DFT-r2SCAN predicts that K$_{3}$Sr$_{5}$Ge$_{4}$Ta$_{4}$O$_{24}$ [P4/mmm] has a density of 6.73 g/cm³, an energy above competing phases of 62 meV/atom, a cohesive energy of 5.89 eV/atom and a states at Fermi level of 0.10 per eV per atom.